First-principles data

DFT-PBEsol predicts that the step along [1-10] on the (110) surface of WSi2 (C11b structure, unreconstructed, one layer high) (remark: the same calculation in r2SCAN+rVV10 missed its lab check; not converged with the slab's thickness or the k-mesh; the unreconstructed terrace may be unstable against steps) has an isolated-step energy per unit length (extrapolated from terrace widths of 7.8 to 15.6 Å) of -18.5 meV/Å.